First-principles data

TiOF (P21/c)
functional: DFT-PBEsol
crystal density: 4.15 g cm⁻³
formation energy with respect to competing phases: 52 meV per atom
N(E_F): 0.08 per eV per atom
expt.: TiOF (rutile, P42/mnm): density 4.22 g/cm³ (X-ray density, X-ray cell)

YMnB (P4/nmm)
functional: r2SCAN+rVV10
formation enthalpy: -0.33 eV per atom